[LAK] BiSb5Se9, isolated sheet, in-plane uniaxial ε = +1.6%, ⊥ shortest lattice translation: electron affinity = 4.61 eV
[r²SCAN] rhombohedral Pt4As7Sb (space group R3) (remark: doubtful: it includes the strain energy of another functional's geometry): formation energy = -0.57 eV per atom
[PBE] Fe6AgP4 (space group P-6m2): lattice constant a = 6.653 Å, lattice constant c = 3.336 Å
[PBE] rhombohedral CdPb3Se4 (space group R-3m) (remark: doubtful: it includes the strain energy of another functional's geometry): formation energy = -0.53 eV per atom
[PBE] hexagonal Cu7Mn3Sb3 (space group P6_3/m): net magnetic moment = 0.00 μB per atom
[PBE] monoclinic Ga2EuS2Se2 (space group Pm), +3% (001) biaxial strain, out-of-plane dimension fixed: largest spin moment on one atom = 6.660 μB, energy relative to the unstrained cell = 8.408 meV/atom, mean in-plane stress, positive in tension = 1.753 GPa
[mBJ] 18R-ZnS (space group R3m): theoretical band gap = 3.82 eV [experimental value: ZnS (phase not stated): band gap = 3.54 eV (bulk)]
[SCAN] monoclinic Nb2AsP (space group Cc) (remark: doubtful: it includes the strain energy of another functional's geometry): formation energy = -0.91 eV per atom
[GLLB-SC] Ga3AlN4 (space group P3m1), +0.5% biaxial strain in the (0001) plane: hole mass (harmonic mean over directions) = 0.551 m_e
[PBEsol] Ge4P2BrCl, isolated sheet, in-plane uniaxial ε = +3%, ⊥ shortest lattice translation (remark: doubtful): electron affinity = 4.29 eV
[GFN1-xTB (tight binding)] hexagonal MoZrS4 (space group P-6m2) (remark: doubtful: it relaxed to a cell whose proportions differ from the given one's by over 8%): elastic constant C13 = 15.78 GPa, elastic constant C33 = 74.45 GPa, elastic constant C44 = 7.53 GPa, Poisson's ratio (Hill average) = 0.327
[PBEsol] hexagonal ZnPbSe2 (space group P6_3mc): mean electron effective mass = 0.86 electron masses